DFT results

rhombohedral ordered Hg0.5Zn0.5O [R-3m] by r²SCAN → ΔHf -0.96 eV/atom
monoclinic Co1 Mn2 S8 Ti2 [C2/m], for T = 300 K by r²SCAN → wavenumber below which vibrational modes carry 50% of the heat current 62 1/cm, wavenumber below which vibrational modes carry 90% of the heat current 143 1/cm
NaCl-type TbAs, CB electrons by HSE → Seebeck coefficient at 300 K and a carrier concentration of 1e+18 cm⁻³ -6 μV K⁻¹, Seebeck coefficient at 300 K and a carrier concentration of 1e+19 cm⁻³ -6 μV K⁻¹, Seebeck coefficient at 300 K and a carrier concentration of 1e+20 cm⁻³ -7 μV K⁻¹, Seebeck coefficient at 300 K and a carrier concentration of 1e+21 cm⁻³ -13 μV K⁻¹
trigonal As5 Cs3 O9 [P31m] by r²SCAN (remark: has imaginary modes; without LO-TO splitting) → ω_max(Γ) 852 1/cm